DFT results

r2SCAN+rVV10 with HSE06 band edges run on BaPdS2(110) [Cmcm] deposited on BeO(10-10) [P63mc] finished: valence band offset of BaPdS2 with respect to BeO = 4.11 eV, conduction band offset of BaPdS2 with respect to BeO = -4.28 eV
r2SCAN+rVV10 run on AlInP2(100) [P-4m2] [zincblende (110)] deposited on ZnGeAs2(110) [I-42d] (remark: not checked against measurements) finished: valence band offset of AlInP2 with respect to ZnGeAs2 = -0.70 eV, conduction band offset of AlInP2 with respect to ZnGeAs2 = 0.51 eV